Calculated properties

HSE06 run on Nb1 Pd1, (101) thin film, about 9 Å thick ({111} on the underlying cubic axes) finished: DOS near EF (about ±0.2 eV) = 0.633 states/eV per atom
PBEsol run on Co1 Ge1 Ti1 (space group #186), (10-10) face, 3.4 Å film finished: DOS near EF (about ±0.2 eV) = 1.336 states/eV per atom, spin polarisation in the vicinity of the Fermi level = -8.89 %, maximum local spin moment = 0.884 μB